Calculated properties

Calculations on Ru2P2SeS [P21] with GGA-PBEsol yield an energy relative to the P-1 order with 36% unlike pairs of 3.589 meV/atom.